Task: estimate the PBEsol result for CsNa2As [R-3m].
Answer: formation energy -0.34 eV/atom

Q: What does r2SCAN+D3(BJ)-ATM give for Sc2CuGa3 [P3m1]?
A: The formation energy is -0.65 eV/atom.

Task: estimate the LDA result for C6H8N2 [P21/c] (at 1.5 GPa).
Answer: computed smallest direct gap 2.411 eV

Q: What does PBEsol give for Ag3PSe4 [Pmn21] (-1.5% biaxial strain in the (001) plane)?
A: The computed band gap is 0.41 eV.

Task: estimate the r²SCAN result for LaMn2Si2N [Cmmm] (+0.5% uniaxial strain along [100]).
Answer: density of states within about 0.4 eV of the Fermi level 0.449 states/eV per atom and largest spin moment on one atom 2.677 μB

Task: estimate the HSE06 result for CsKMgPb [Ama2] (remark: doubtful: it includes the strain energy of another functional's geometry).
Answer: formation energy -0.16 eV/atom

Q: What does GLLB-SC give for Zn2SSe [R3m] (at 1.5 GPa)?
A: The computed smallest direct gap is 2.718 eV.

Q: What does HSE06 give for Cd2CuC10N4O8H14Cl4 [P-1]?
A: The bulk modulus is 14 GPa.

Task: estimate the HSEsol+SOC result for ScPtAgAl [F-43m].
Answer: computed band gap 0.00 eV

Task: estimate the GW (G₀W₀@PBEsol) result for NaAgH2S2 [Pm].
Answer: computed smallest direct gap 2.943 eV

Q: What does PBEsol+SOC give for RuCo2Pt5Ni2 [P2/m]?
A: The computed band gap is 0.00 eV.

Q: What does PBEsol give for MnFeHfGa2 [I-4m2] (on the lattice of MnFeHfSi2)?
A: The mean distance to the nearest neighbour is 2.381 Å and the mean distance from the Ga site to its 5 nearest neighbours is 2.285 Å.